First-principles data

Task: estimate the GGA-PBEsol result for Hf2Zr2C3N in R-3m (+2.4% biaxial strain in the (0001) plane).
Answer: volume 12.7 Å³/atom

Q: What does GGA-PBEsol give for tetragonal NbP in I4$_{1}$md (+1% isotropic strain within the (001) plane)?
A: The volume is 15.7 Å³/atom.